Simulation summary

When vanadium hopping between interstitial positions in 2H-aluminum nitride (path: the lowest for long-range travel within one plane, charge +2) is calculated with PBEsol (remark: depends on the cell's size; a rival form or path lies close; the supercell may bias an open shell's anisotropy; not checked against measurements), the slope of migration energy vs. tensile biaxial strain in the (001) plane is 85 meV/%, the min. dE_m/dε over orientations (uniaxial stress ∥ [100], tensile ε > 0) is 22 meV/% and the maximum strain derivative of the migration barrier over orientations, uniaxial stress along [100] (tensile strain positive) is 34 meV/%.